First-principles data

HSE run on Ga2S2Se [I41md], neutral missing Ga atom, 40-atom simulation cell, with respect to the elemental phases finished: formation energy = 3.75 eV
DFT-LDA run on AgIn2 [Fm-3m], neutral In on the Ag site, In-rich limit, 24-atom supercell (remark: doubtful: it includes the strain energy of another functional's geometry) finished: formation energy = 0.05 eV
r²SCAN run on Ga2AlN3 [Pm], neutral Ga vacancy (site 1 of 4), 48-atom cell, from the pure elements finished: formation energy = 7.42 eV
r²SCAN run on SnSi15 [P3m1], neutral Si vacancy (site 2 of 15), 64-atom cell, Sn-rich finished: formation energy = 0.93 eV